Calculated properties

La4S2TeSeH4 [C2/m], +1.5% (010) biaxial strain; DFT-PBEsol; lowest optical phonon at the zone centre (negative if imaginary): 79.72 cm⁻¹; mean electronic relative permittivity: 8.457; long-wavelength refractive index (mean over directions): 2.908
V4Ga2CN [P-3m1]; DFT (r2SCAN); resistivity from phonons at 300 K (in the basal plane): 17.13 μΩ cm; resistivity from phonons at 300 K (along c): 112.4 μΩ cm; electron-phonon coupling constant λ: 0.312; electrons' mean free path at 300 K: 5.751 nm
YRh2PtB [P4/mmm], on the lattice of LaRh2PtB; DFT (r2SCAN); mean distance to the nearest neighbour: 2.321 Å; mean distance from the Y site to its 12 nearest neighbours: 3.039 Å
wurtzite BP [P6_3mc], +1.5% (10-10) biaxial strain; hybrid DFT (HSE06); calculated band gap: 1.81 eV; vs experiment: unstrained BP (zinc blende, F-43m): band gap 1.97 eV (single crystal, 298 K, indirect, electroluminescence)
MgCd3Pt4In4 [P-43m]; r²SCAN+rVV10+SOC; density of states within about 0.4 eV of the Fermi level: 0.409 states/eV per atom; energy of mixing from MgPtIn and CdPtIn in the F-43m structure: -2.101 meV/atom
Mg2CdN2 [C2/m]; DFT (r2SCAN); lowest optical phonon at the zone centre (negative if imaginary): 64.59 cm⁻¹
ZrTa2W3 [P2/m]; r²SCAN+SOC; formation energy: 0.08 eV/atom
Cd3Zn3SeTe5 [P3m1], +3% [0001] uniaxial strain, lateral dimensions fixed; DFT (LDA); calculated band gap: 0.00 eV